At the r2SCAN meta-GGA level, Sn4ZnIr3Ba2 [P-4m2] shows a bare conduction-electron plasma energy E_p of 3.89 eV, an unscreened plasma energy (minimum over polarisation directions) of 2.49 eV, a lowest plasmon energy of 11.76 eV, a −ε_1/ε_2 at 633 nm of 0.42, a fraction of incident sunlight absorbed by an opaque specimen of 40 % and a T_lum (film thickness 10 nm) of 36 %.
According to r2SCAN meta-GGA, Pd4BaSi2 [P42/mnm] has a reflectance at a wavelength of 450 nm of 51 %, a reflectance at a wavelength of 550 nm of 50 %, a reflectance at a wavelength of 633 nm of 55 % and a reflectance at a wavelength of 650 nm of 57 %.
According to r²SCAN+rVV10, InMgLaTe3 [Cmcm] has a linear pressure coefficient of E_g of -143 meV/GPa, a theoretical ∂E_g/∂(ln V) of 3.29 eV, a theoretical logarithmic volume derivative of the minimum direct bandgap of 2.56 eV and a bulk modulus of 23.0 GPa.
According to r²SCAN+U shifted to the HSE06 gap, AcCrO3 [Pm-3m] has an absorption threshold for vertical transitions at α = 10 μm⁻¹ of 5.43 eV, an α_direct at λ = 589 nm of 0.00 per μm and a theoretical maximum power conversion efficiency of a 0.5 μm thick solar cell from direct absorption of 0.0 %.